Simulation summary

- Hf$_{4}$Fe$_{3}$Ir (space group Pmmm): r²SCAN mean atoms-in-molecules (AIM) charge on Hf 1.40 e, mean atoms-in-molecules (AIM) charge on Fe -1.17 e, mean atoms-in-molecules (AIM) charge on Ir -2.09 e
- RbPaCl$_{5}$ (space group C2/c): r²SCAN+rVV10 mean atoms-in-molecules (AIM) charge on Rb 0.89 e, mean atoms-in-molecules (AIM) charge on Pa 2.48 e, mean atoms-in-molecules (AIM) charge on Cl -0.67 e
- Hg$_{3}$MnBr$_{8}$ (space group R$\bar{3}$m): r²SCAN+U+rVV10 mean atoms-in-molecules (AIM) charge on Hg 0.77 e, mean atoms-in-molecules (AIM) charge on Mn 1.36 e, mean atoms-in-molecules (AIM) charge on Br -0.46 e
- melilite-type Ba$_{2}$CuGe$_{2}$O$_{7}$: r²SCAN mean atoms-in-molecules (AIM) charge on Ba 1.65 e, mean atoms-in-molecules (AIM) charge on Cu 1.21 e, mean atoms-in-molecules (AIM) charge on Ge 2.40 e, mean atoms-in-molecules (AIM) charge on O -1.33 e
- MgCoGe (space group P4/nmm): r²SCAN mean atoms-in-molecules (AIM) charge on Mg 1.59 e, mean atoms-in-molecules (AIM) charge on Co -0.46 e, mean atoms-in-molecules (AIM) charge on Ge -1.13 e
- Cr3Si-type V$_{3}$Ni: r²SCAN mean atoms-in-molecules (AIM) charge on V 0.51 e, mean atoms-in-molecules (AIM) charge on Ni -1.52 e
- RbPb$_{2}$PuO$_{6}$ (space group R3): r²SCAN+U mean atoms-in-molecules (AIM) charge on Rb 0.86 e, mean atoms-in-molecules (AIM) charge on Pb 1.43 e, mean atoms-in-molecules (AIM) charge on Pu 2.71 e, mean atoms-in-molecules (AIM) charge on O -1.07 e
- ordered In$_{0.1875}$Ga$_{0.75}$Al$_{0.0625}$ (space group P4/mmm): r²SCAN mean atoms-in-molecules (AIM) charge on In 0.21 e, mean atoms-in-molecules (AIM) charge on Ga -0.11 e, mean atoms-in-molecules (AIM) charge on Al 0.72 e
- K$_{2}$Zn$_{2}$TeO$_{6}$ (space group C2/m): r²SCAN mean atoms-in-molecules (AIM) charge on K 0.86 e, mean atoms-in-molecules (AIM) charge on Zn 1.34 e, mean atoms-in-molecules (AIM) charge on Te 3.35 e, mean atoms-in-molecules (AIM) charge on O -1.29 e
- YMg$_{4}$Cu (space group Cmmm): r²SCAN mean atoms-in-molecules (AIM) charge on Y 1.48 e, mean atoms-in-molecules (AIM) charge on Mg 0.41 e, mean atoms-in-molecules (AIM) charge on Cu -3.11 e
- Ti$_{2}$Nb$_{3}$Mo$_{4}$ (space group P$\bar{3}$m1): r²SCAN mean atoms-in-molecules (AIM) charge on Ti 1.15 e, mean atoms-in-molecules (AIM) charge on Nb 0.30 e, mean atoms-in-molecules (AIM) charge on Mo -0.80 e
- Nb$_{9}$WO$_{25}$ (space group C2): r²SCAN+U mean atoms-in-molecules (AIM) charge on Nb 2.87 e, mean atoms-in-molecules (AIM) charge on W 3.06 e, mean atoms-in-molecules (AIM) charge on O -1.15 e
- CaGa$_{2}$Te$_{4}$ (space group I422): r²SCAN+rVV10 mean atoms-in-molecules (AIM) charge on Ca 1.52 e, mean atoms-in-molecules (AIM) charge on Ga 0.69 e, mean atoms-in-molecules (AIM) charge on Te -0.72 e
- BaVSe3 (space group Cmc21): r²SCAN+rVV10 mean atoms-in-molecules (AIM) charge on Ba 1.51 e, mean atoms-in-molecules (AIM) charge on V 1.40 e, mean atoms-in-molecules (AIM) charge on Se -0.97 e
- Pd$_{3}$AuAl$_{2}$ (space group P2$_{1}$/m): r²SCAN mean atoms-in-molecules (AIM) charge on Pd -0.96 e, mean atoms-in-molecules (AIM) charge on Au -0.96 e, mean atoms-in-molecules (AIM) charge on Al 1.92 e
- KPrF$_{4}$ (space group Pnma): r²SCAN mean atoms-in-molecules (AIM) charge on K 0.89 e, mean atoms-in-molecules (AIM) charge on Pr 2.42 e, mean atoms-in-molecules (AIM) charge on F -0.83 e